Calculated properties

Task: estimate the DFT (r2SCAN) result for Pt-doped Σ5 (310)[001] symmetric tilt grain boundary of bcc Mo (most compressed Mo substitutional site, solute coverage 1/0.78 nm⁻²) (remark: this method missed its lab check).
Answer: energy of the segregated solute minus that of the solute on a substitutional site in bulk Mo -0.04 eV